Simulation summary

crystal	space group	functional	result
Ba3ZrRu2O9	P63/mmc	r²SCAN	density ρ 6.77 g/cm3
Y4Pd3Ga16	P4/mmm	r²SCAN	second-order elastic constant C11 149 GPa; second-order elastic constant C12 62.7 GPa; second-order elastic constant C13 58.1 GPa; second-order elastic constant C33 161 GPa; second-order elastic constant C44 39.5 GPa; second-order elastic constant C66 62.4 GPa